Calculated properties

| Compound | Case | Method | Remark | Result |
|---|---|---|---|---|
| initially bare hexagonal La2O3(0001), after adsorbing 11.6 HCl per nm² | 1.20 nm² cell | r2SCAN+rVV10 | a rebuilt layer, which a real surface needn't reach | avg. Bader partial charge prior to modification, surface La binding 2 added Cl 2.08 e; mean Bader charge of surface La bonded to 2 added Cl, after modification 2.07 e; d_bb(La–O), mean over intact back bonds, before modification, surface La bonded to 2 added Cl 2.447 Å; average length of the unbroken La–O back bonds after surface modification, for surface La atoms with 2 added Cl attached 2.372 Å |
| 9.8 Br atoms nm⁻² on initially bare Si₀.₅Ge₀.₅(100) with p(2×2) buckled dimers | periodic surface cell, 1.23 nm² in area | r2SCAN+rVV10 | a rebuilt layer, which a real surface needn't reach; one random arrangement of the alloy | mean Bader charge of lifted surface Si bonded to 2 Br from the added atoms, before modification 0.03 e; mean Bader charge of lifted surface Si bonded to 2 Br from the added atoms, after modification 1.39 e |
| rhodium (100) surface, bare before adsorption, with 7.0 × 10¹⁴ F atoms/cm² adsorbed | periodic surface cell, 1.15 nm² in area | r2SCAN+rVV10 | its electronic state is in doubt | avg. Bader partial charge prior to modification, surface Rh binding 1 added F -0.04 e; mean Bader charge of surface Rh bonded to 1 added F, after modification 0.26 e; average initial length of the Rh–Rh back bonds left unbroken by the modification, for surface Rh atoms that bond to 1 added F 2.650 Å; mean bond distance from surface Rh carrying 1 added F to its back-bonded Rh neighbors, intact bonds, after modification 2.663 Å |